First-principles data

Q: What does r2SCAN meta-GGA give for BiRhO3 (space group C2/m)?
A: The mean electron effective mass is 0.58 m_e.

Q: What does r²SCAN+U give for Ca3Cr3(PO4)4 (space group P-1)?
A: The mean electron effective mass is 38.00 m_e.

Q: What does r2SCAN meta-GGA give for LiB6O9F (space group Pna2_1)?
A: The mean electron effective mass is 1.20 m_e.

Task: estimate the r2SCAN meta-GGA result for Na2Al2Se3 (space group C2/m).
Answer: mean electron effective mass 0.47 m_e

Task: estimate the r²SCAN+rVV10 result for Cs2RbLuCl6 (space group Fm-3m).
Answer: mean electron effective mass 0.43 m_e

Task: estimate the r2SCAN meta-GGA result for Mn4P6N12S (space group I-43m).
Answer: mean electron effective mass 6.30 m_e

Task: estimate the r2SCAN meta-GGA result for Zn2GeSiN4 (space group P2_1).
Answer: mean electron effective mass 0.28 m_e

Task: estimate the r2SCAN meta-GGA result for BaNbO2(AsO4) (space group P2_1/c).
Answer: mean electron effective mass 10.00 m_e

Q: What does r2SCAN meta-GGA give for Na2GaRhO4 (space group P2/m)?
A: The mean electron effective mass is 0.82 m_e.

Task: estimate the r2SCAN meta-GGA result for Rb3Cd2SnF9 (space group P-3m1).
Answer: mean electron effective mass 0.52 m_e

Task: estimate the r²SCAN+rVV10 result for Tl4InCl5 (space group I4).
Answer: mean electron effective mass 0.48 m_e

Task: estimate the r²SCAN+rVV10 result for Cs5Br4Cl (space group I4/mmm).
Answer: mean electron effective mass 0.39 m_e

Task: estimate the r²SCAN+U result for Co2InSnO6 (space group R3).
Answer: mean electron effective mass 0.35 m_e